Calculated properties

Compound, Functional, Remark, Result
diffusion of Ag along the (11-21)[1-100] symmetric tilt GB in hcp Ru, DFT (r2SCAN), this method missed its lab check, "activation energy Q for diffusion parallel to [1-100], incl. any defect formation 3.22 eV; activation energy Q for diffusion parallel to [11-2-6], incl. any defect formation 3.23 eV; activation energy in the easiest direction minus the bulk value -1.58 eV; activation energy of the triple product sδD_gb minus that of bulk diffusion (easiest direction) -2.06 eV"
P GB diffusion in fcc Ir (along the Σ7 (321)[-111] symmetric tilt GB), DFT (r2SCAN), this method missed its lab check, "activation energy Q for diffusion parallel to [-111], incl. any defect formation 1.71 eV; activation energy Q for diffusion parallel to [1-45], incl. any defect formation 2.39 eV; activation energy in the easiest direction minus the bulk value -0.41 eV; activation energy of the triple product sδD_gb minus that of bulk diffusion (easiest direction) -2.41 eV"
Al diffusion along the Σ5 (001) twist grain boundary in fcc Cu, DFT-PBEsol, the same calculation in r2SCAN missed its lab check; may depend on the cell's width, "activation energy Q for diffusion parallel to [-130], incl. any defect formation 0.92 eV; activation energy in the easiest direction minus the bulk value -1.06 eV; activation energy of the triple product sδD_gb minus that of bulk diffusion (easiest direction) -1.19 eV"
F GB diffusion in fcc Rh (along the Σ7 (321)[-111] symmetric tilt GB), DFT-PBEsol, the same calculation in r2SCAN missed its lab check, "activation energy Q for diffusion parallel to [-111], incl. any defect formation 1.36 eV; activation energy Q for diffusion parallel to [1-45], incl. any defect formation 1.92 eV; activation energy in the easiest direction minus the bulk value -1.11 eV; activation energy of the triple product sδD_gb minus that of bulk diffusion (easiest direction) -2.57 eV"
diffusion of P atoms along the Σ5 (310) symmetric tilt grain boundary ([001] tilt axis) in bcc Mo, DFT (r2SCAN), this method missed its lab check, "activation energy Q for diffusion parallel to [001], incl. any defect formation 1.83 eV; activation energy Q for diffusion parallel to [1-30], incl. any defect formation 1.83 eV; activation energy in the easiest direction minus the bulk value -2.21 eV; activation energy of the triple product sδD_gb minus that of bulk diffusion (easiest direction) -3.82 eV"
Si migration along the fcc Al Σ11 (332)[1-10] symmetric tilt GB, DFT-PBEsol, the same calculation in r2SCAN missed its lab check, "activation energy Q for diffusion parallel to [1-10], incl. any defect formation 0.60 eV; activation energy Q for diffusion parallel to [11-3], incl. any defect formation 1.15 eV; activation energy in the easiest direction minus the bulk value -0.67 eV; activation energy of the triple product sδD_gb minus that of bulk diffusion (easiest direction) -0.92 eV"